A neutral In vacancy (site 3 of 4) in In2AlN2P (space group Cm) (36-atom cell) was studied in r²SCAN (remark: doubtful), where its net spin moment of the cell equals 0.332 μB and its largest spin moment on one atom equals 0.102 μB.

The (001) surface of MnS2 (space group Pa-3) (11.0 Å film) was studied in LDA, where its net magnetic moment equals 0.66 μB/atom.

Within GGA-PBEsol, Sn(Ti) (next to 3 C and 3 N) in Ti₃CN₂ (space group P-3m1) (1 in 12) is found to have a substitution energy of 6.52 eV.

Ta₁₀NbV (space group C2/m) was studied in r²SCAN, where its volume equals 17.7 Å³/atom.